Computed values

(1 0 3) P₂Ru₂Th surface (space group I4/mmm) by r2SCAN → work function φ 3.95 eV